GGA-PBEsol gives neutral V$_\text{W}$ (site 2 of 2) in W$_{2}$Ir$_{5}$Pt (Amm2) (32-atom supercell) a D(E) averaged from about 0.4 eV below to about 0.4 eV above E$_{F}$ of 0.573 states/eV per atom.

HSE gives Zn substituting for Sn in Ti2Sn (P63/mmc) (1 in 12) a D(E) averaged from about 0.4 eV below to about 0.4 eV above E$_{F}$ of 0.476 states/eV per atom.

r²SCAN gives Sb substituting for Se (site 2 of 3) in Zn6S2Se3Te (Cm) (1 in 9) a substitution energy E$_{sub}$ of 2.71 eV.

GGA-PBEsol gives Bi substituting for Sn in Cu7Sn (Fm-3m) (1 in 4) a D(E) averaged from about 0.4 eV below to about 0.4 eV above E$_{F}$ of 0.311 states/eV per atom.

r²SCAN gives Hf$_\text{Ta}$ (site 1 of 3) in Ta$_{3}$Nb$_{5}$C$_{4}$ (P3m1) (sublattice concentration 1/12) a D(E) averaged from about 0.4 eV below to about 0.4 eV above E$_{F}$ of 0.348 states/eV per atom.

HSE gives the (110) surface plane of La$_{5}$InSe$_{4}$ (I4/m) (13.7 Å thick film) (remark: doubtful: it includes the strain energy of another functional's geometry) a surface energy σ of 0.68 J/m².

MACE-MPA-0 (machine-learned potential) gives neutral V$_\text{Sb}$ in Hf$_{5}$Co$_{2}$Sb (Fmmm) (32 atoms per supercell, pure elements as reference) a formation enthalpy of 3.39 eV.

GGA-PBEsol predicts that the (11-20) surface plane of KGeVCl$_{6}$ (P312) (13.0 Å thick film) has a magnetization M of 0.22 Bohr magnetons per atom.

r²SCAN predicts that the (001) surface of Sr2CuP2O8 (C2/m) (12.6 Å film) (remark: not the ground state) has a largest local magnetic moment (spin contribution) of 0.695 μ_B.

r²SCAN predicts that Rh$_\text{W}$ in tetragonal WO$_{3}$ (P4/ncc) (x_Rh = 25%) (remark: doubtful) has a net spin magnetic moment per cell of 2.92 μ_B.

PET-OMat-S (machine-learned potential) gives Ru$_\text{Ir}$ in IrAs$_{3}$ (Im-3) (sublattice concentration 1/8) a substitution energy E$_{sub}$ of 0.40 eV.

MS-B86bl gives AuAgBiSe$_{3}$ (P2$_{1}$/m) (remark: doubtful: it includes the strain energy of another functional's geometry) a formation enthalpy of -0.06 eV atom⁻¹.